We ran PBEsol+D3(BJ) on selenium monosulfide in P1 (+3% biaxial strain in the (001) plane) and found that its me* is 0.87 m_e.
When Au8Ag in I4/mmm (+1% uniaxial strain along [110]) is calculated with r²SCAN+rVV10 (remark: doubtful: the k-mesh, or the interpolation on it, may be too coarse), the strain energy per atom is 0.849 meV/atom and the tension-positive uniaxial stress is 1.517 GPa.
We ran DFT-PBEsol on B19 VPt in Pmma (+1.2% uniaxial strain along [100]) and found that its ⟨vF⟩ is 3.131 10⁵ m/s, its strain energy per atom is 2.435 meV/atom and its tension-positive uniaxial stress is 4.584 GPa.
When Ti10B5CSi4 in Pm (+1% uniaxial strain along [100]) is calculated with r²SCAN+D3(BJ), the computed band gap is 0.00 eV.
We ran DFT-HSE06 on LuZnPO in R-3m (+2.4% uniaxial strain along [0001]) and found that its computed smallest valence-to-conduction band gap at the same k-point is 1.639 eV, its strain energy per atom is 4.904 meV/atom and its tension-positive uniaxial stress is 4.005 GPa.
When CdMn3Se2Te2 in R3m is calculated with HISS (remark: not the ground state), the net spin moment is 1.88 μ_B/atom.
We ran RPA@r²SCAN on CaCo2Sn2 in I4/mmm and found that its ΔHf is -0.17 eV/atom.
We ran DFT-r2SCAN on Pd4Au5 in C2/m and found that its electronic density of states near the Fermi level (within about 0.2 eV) is 0.432 states/eV per atom.